Calculated properties

AuLi4 (I4/m) | BEEF-vdW | volume per atom: 16 Å^3/atom